Simulation summary

DFT-PBEsol gives Rh₂Pd₁₃ (#2) an E_form of 0.03 eV/atom.

r2SCAN+U+rVV10 predicts that Lu2NiMnO6 (P21/c) has a B0 of 208 GPa.

DFT-r2SCAN predicts that Tb₂Pt₁₂Si₇ (#147) has an E_form of -0.96 eV/atom.

DFT-r2SCAN predicts that the neutral N vacancy (V_N) in MgTiN₂ (#166) (nitrogen-rich environment) has a formation energy of 2.71 eV.